Crystal, System, Method, Remark, Lowest segregation energy relative to the same kind of site in bulk NiSi (negative if bound) [eV]
Al substituting for Si at the (101) twin boundary in MnP-type NiSi, 0.99 solute atoms per nm², r²SCAN, not checked against measurements; a lower structure may exist, -0.14